{"formula": "rhombohedral BaLuTe2", "sg": "#166", "xc": "MACE-MPA-0 (machine-learned potential)", "formation enthalpy [eV/atom]": -1.5}
{"formula": "monoclinic In2ZnSiN4", "sg": "#6", "xc": "HSE06", "calculated direct band gap [eV]": 1.547}
{"formula": "Ti3Si5", "sg": "P-62m", "xc": "LDA", "calculated VBM–CBM gap [eV]": 0.0}
{"formula": "cubic Cd2Si", "sg": "#225", "xc": "HSE06", "calculated VBM–CBM gap [eV]": 0.0}